Computed values

Within DFT-r2SCAN, Au2Sn [Pnma] is found to have a free-carrier plasma energy without interband screening of 6.29 eV, a minimum unscreened ħω_p over polarizations of 6.04 eV, a lowest plasmon frequency of 10.59 eV, a plasmonic quality factor −ε1/ε2 at 633 nm of 1.0, a solar absorptance αs (opaque) of 22 % and a visible light transmittance of a 10 nm film of 17 %.
Within DFT-r2SCAN, HfTiPd4Zn2 [P4/mmm, tetragonal] is found to have a real part of the relative permittivity at 633 nm of -1.9 and an ε2 at 633 nm of 13.
Rb3MgMn2F9 [P-3m1, trigonal] was studied in r2SCAN+U, where its effective hole mass parallel to the ab plane equals 20 m_e.
PrB2C2 [P4/mbm, tetragonal] was studied in DFT-r2SCAN, where its CIE L* equals 57, its color coordinate a* equals 10, its colour coordinate b* equals 2 and its CIELAB chroma equals 10.